Calculated properties

* Ti substituting for Si at the coincidence interface of C54 TiSi2(001) with N-terminated wurtzite AlN(000-1), one antisite atom per 0.79 nm², matched at 4:9 surface cells, rotated by 0.1°, AlN strained by 2.5% and 1.9%, with a the shortest axis and c the longest: r²SCAN (remark: not checked against measurements; an idealized interface, with no sites tried inside the AlN) min E_seg vs. substitutional solute in bulk TiSi2 (E_seg < 0: segregation favored) -2.39 eV